Computed values

tetragonal ordered ZnGe0.5Si0.5N2 [I-42m] / DFT (r2SCAN) / lowest ω_opt(Γ) (< 0 if imaginary) 185.9 cm-1 / Tr(κ_L)/3 at 300 K 58.47 W m-1 K-1 / κ_L perpendicular to c at 300 K 60.57 W m-1 K-1 / κ_L along the c axis at 300 K 54.27 W m-1 K-1 / average κ_L at 300 K (isotopically pure) 66.21 W m-1 K-1
tetragonal ordered SrCdSi0.5Ge0.5 [P4mm] / MACE-MPA-0 (machine-learned potential) (remark: without LO-TO splitting) / highest phonon wavenumber at q = 0 (without LO–TO splitting) 202 cm-1
Nowotny–Juza ZnLiAs / DFT-PBEsol / calculated E_g^dir 0.676 eV [measured: band gap = 1.51 eV]
orthorhombic Ba3BrCl5 [Amm2] / TASK / average electron effective mass 0.70 m_0
trigonal IrCdRbBr6 [P312] / TM / E_f -1.0 eV/atom
monoclinic SnSi2 [C2/m], lattice parameters set to GeSi2 values / hybrid DFT (HSE06) / calculated E_g 0.5 eV
trigonal ordered Mg0.5Hg0.5S [P3m1], uniaxial [1-100] strain of +0.75% / hybrid DFT (HSE06) / calculated E_g^dir 1.490 eV / E_strained − E_unstrained 0.227 meV/atom / tension-positive uniaxial stress 0.400 GPa
monoclinic AuAsSe [Cm] / rVV10 / V/N 23 Å³ per atom
tetragonal AlGaScN3 [I4mm] / hybrid DFT (HSE06) / cell parameter a 3.050 Å / c lattice constant 12.61 Å / D_calc 5.199 g/cm³ / mean nearest-neighbour (NN) spacing 2.024 Å / minimum first-shell coordination distance d_min of Sc 2.158 Å / longest Sc bond length in the first coordination shell 2.199 Å
KMg4P3 [R-3m] / DFT (r2SCAN) / V/N 23 Å³ per atom
Al4PAs2Sb [P-4m2] / r²SCAN+D3(BJ) / average electron effective mass 0.32 m_0
cubic ZnTa3 [Pm-3n] / hybrid DFT (HSE06) / V/N 17 Å³ per atom
triclinic ordered P2Se0.5S0.5 [P-1] / vdW-DF3-opt2 / calculated E_g 0.3 eV
cubic Cu2AgTa [Fm-3m] / hybrid DFT (HSE06) / calculated E_g 0.0 eV
monoclinic ordered AlTe0.25S0.75 [Cm] / rVV10 (remark: doubtful) / average electron effective mass 0.60 m_0
tetragonal Al2CuNiRu2Ti2 [P-4m2] / SevenNet-l3i5 (machine-learned potential) / Voigt–Reuss–Hill shear modulus 27.73 GPa / Hill-averaged Young's modulus 79.22 GPa / elastic constant C11 234.4 GPa / elastic constant C12 144.3 GPa / elastic constant C13 173.6 GPa / elastic constant C33 206.8 GPa
CsAgS [P63/mmc] / hybrid DFT (HSE06) / V/N 30 Å³ per atom
wurtzite AlN [P63mc], biaxially strained by -1.5% in the (11-20) plane / DFT (r2SCAN) / lowest ω_opt(Γ) (< 0 if imaginary) 249.3 cm-1 / Tr(κ_L)/3 at 300 K 364.8 W m-1 K-1 / κ_L perpendicular to c at 300 K 375.8 W m-1 K-1 / κ_L along the c axis at 300 K 342.9 W m-1 K-1 / average κ_L at 300 K (isotopically pure) 365.3 W m-1 K-1 [measured: unstrained AlN (P63mc): thermal conductivity = 170 W/(m K) (packaging material), thermal conductivity = 260 W/(m K) (ceramic, >99.8% purity), thermal conductivity = 285 W/(m K) (300 K)]
rhombohedral SrNaSeCl [R3m] / PET-OMat-S (machine-learned potential) / elastic constant C44 2.24 GPa / ν (Hill average) 0.383 / longitudinal sound velocity v_l (polycrystalline) 2.924 km/s / polycrystalline transverse sound velocity 1.272 km/s / Θ_D (elastic) 138.9 K
ZrTaMo2 [Fm-3m] / DFT (r2SCAN) / E_f 0.0 eV/atom
tetragonal AuSr2LiO4 [P4/mmm] / SevenNet-0 (machine-learned potential) / elastic constant C44 29.84 GPa / ν (Hill average) 0.279 / longitudinal sound velocity v_l (polycrystalline) 4.725 km/s / polycrystalline transverse sound velocity 2.616 km/s / Θ_D (elastic) 356.4 K
tetragonal Ru2LaBaGe2 [P4mm] / PET-OMAD-S (machine-learned potential) / V/N 23 Å³ per atom
triclinic GaPSSe3 [P1], biaxially strained by +1.5% in the (001) plane / DFT (r2SCAN) / cell parameter a 5.854 Å / cell parameter along the b axis 5.949 Å / c lattice constant 6.097 Å / D_calc 3.904 g/cm³ / mean nearest-neighbour (NN) spacing 2.181 Å / minimum first-shell coordination distance d_min of Se 2.216 Å
CaZnSi3 [I4mm] / DFT (r2SCAN) / V/N 18 Å³ per atom